With ωB97X-D3(BJ), we obtain for gaseous Ru(CH3NC(CH2)NCH3)(Me-amd)(CO)2 (Me-amd: N,N'-dimethylacetamidinate) a μ_tot of 4.25 D.
With ωB97M-V without VV10//ωB97X-D3(BJ), we obtain for gaseous CuO (name: copper monoxide) a μ_tot of 4.89 D.
Calculations on the isolated neutral O–Kr diatomic system (lowest electronic state found, positive if the Kr end is positive) with scalar-relativistic r²SCAN yield an electric dipole moment at an internuclear distance of 0.45 Å of 0.08 D, an electric dipole moment at an internuclear distance of 0.5 Å of 0.40 D, an electric dipole moment at an internuclear distance of 0.6 Å of -2.98 D, an electric dipole moment at an internuclear distance of 0.7 Å of -2.86 D, an electric dipole moment at an internuclear distance of 0.8 Å of -2.30 D and an electric dipole moment at an internuclear distance of 0.9 Å of -1.51 D.
Calculations on gaseous Mo(CO)5(PF3) with PBE0-D3(BJ) yield a molecular dipole of 0.16 D, a highest occupied molecular orbital eigenvalue, ε_HOMO of -7.32 eV, a calculated frontier orbital energy gap of 5.43 eV, a zero-point vibrational energy (ZPVE) of 137.2 kJ mol⁻¹, a S°(298 K) of 563 J/(mol K) and a harmonic wavenumber of the most intense infrared absorption of 2094 cm⁻¹.
With scalar-relativistic r²SCAN, we obtain for the isolated neutral Co–Zr diatomic system (lowest electronic state found, positive if the Zr end is positive) an electric dipole moment at an internuclear distance of 0.25 Å of 1.77 D, an electric dipole moment at an internuclear distance of 0.3 Å of 5.15 D, an electric dipole moment at an internuclear distance of 0.35 Å of 4.30 D, an electric dipole moment at an internuclear distance of 0.4 Å of 2.66 D, an electric dipole moment at an internuclear distance of 0.45 Å of 1.56 D and an electric dipole moment at an internuclear distance of 0.5 Å of 0.93 D.
With ωB97M-V without VV10//ωB97X-D3(BJ), we obtain for gaseous CHCl2I (name: dichloroiodomethane) a μ_tot of 0.94 D.
With scalar-relativistic r²SCAN, we obtain for an isolated pair of neutral Be and Rb atoms (lowest electronic state found, positive if the Rb end is positive) an electric dipole moment at an internuclear distance of 0.35 Å of -0.67 D, an electric dipole moment at an internuclear distance of 0.4 Å of -0.93 D, an electric dipole moment at an internuclear distance of 0.45 Å of -0.82 D, an electric dipole moment at an internuclear distance of 0.5 Å of -0.60 D, an electric dipole moment at an internuclear distance of 0.6 Å of -0.08 D and an electric dipole moment at an internuclear distance of 0.7 Å of 0.32 D.
Calculations on the isolated neutral K–Tl diatomic system (lowest electronic state found, positive if the Tl end is positive) with scalar-relativistic r²SCAN yield an electric dipole moment at an internuclear distance of 2.2 Å of -7.03 D, an electric dipole moment at an internuclear distance of 2.4 Å of -7.27 D, an electric dipole moment at an internuclear distance of 2.6 Å of -7.65 D, an electric dipole moment at an internuclear distance of 2.8 Å of -4.51 D and an electric dipole moment at an internuclear distance of 3 Å of -5.16 D.
Calculations on gaseous BHF2 (name: difluoroborane) with ωB97M-V without VV10//ωB97X-D3(BJ) yield a μ_tot of 0.92 D.
With PBE0-D3(BJ), we obtain for gaseous Sb(CF3)3 a molecular dipole of 2.24 D, a highest occupied molecular orbital eigenvalue, ε_HOMO of -8.63 eV, a calculated frontier orbital energy gap of 6.79 eV, a zero-point vibrational energy (ZPVE) of 108.4 kJ mol⁻¹, a S°(298 K) of 496 J/(mol K) and a harmonic wavenumber of the most intense infrared absorption of 1110 cm⁻¹.
With PBE0-D3(BJ), we obtain for gaseous AsMe2(NHMe) a molecular dipole of 1.18 D, a highest occupied molecular orbital eigenvalue, ε_HOMO of -6.53 eV, a calculated frontier orbital energy gap of 6.33 eV, a zero-point vibrational energy (ZPVE) of 336.9 kJ mol⁻¹, a S°(298 K) of 376 J/(mol K) and a harmonic wavenumber of the most intense infrared absorption of 513 cm⁻¹.
Calculations on the isolated neutral N–Mo diatomic system (lowest electronic state found, positive if the Mo end is positive) with scalar-relativistic r²SCAN yield an electric dipole moment at an internuclear distance of 0.15 Å of -1.09 D, an electric dipole moment at an internuclear distance of 0.2 Å of 0.07 D, an electric dipole moment at an internuclear distance of 0.25 Å of 0.53 D, an electric dipole moment at an internuclear distance of 0.3 Å of 0.81 D, an electric dipole moment at an internuclear distance of 0.35 Å of 1.02 D and an electric dipole moment at an internuclear distance of 0.4 Å of 0.86 D.
Calculations on the isolated neutral Zr–Ru diatomic system (lowest electronic state found, positive if the Ru end is positive) with scalar-relativistic r²SCAN yield an electric dipole moment at an internuclear distance of 0.7 Å of -3.62 D, an electric dipole moment at an internuclear distance of 0.8 Å of -1.44 D, an electric dipole moment at an internuclear distance of 0.9 Å of -2.07 D, an electric dipole moment at an internuclear distance of 1 Å of -2.40 D, an electric dipole moment at an internuclear distance of 1.1 Å of -2.55 D and an electric dipole moment at an internuclear distance of 1.2 Å of -2.05 D.
With PBE0-D3(BJ), we obtain for gaseous [MoH5]2 a molecular dipole of 0.06 D, a highest occupied molecular orbital eigenvalue, ε_HOMO of -7.74 eV, a calculated frontier orbital energy gap of 4.91 eV, a zero-point vibrational energy (ZPVE) of 194.4 kJ mol⁻¹, a S°(298 K) of 324 J/(mol K) and a harmonic wavenumber of the most intense infrared absorption of 1821 cm⁻¹.
With ωB97X-D3(BJ), we obtain for gaseous Si(NH2)3(SCH2CH3) a μ_tot of 1.91 D.
With ωB97M-V without VV10//ωB97X-D3(BJ), we obtain for gaseous WO2Cl (name: chlorodioxotungsten) a μ_tot of 2.38 D.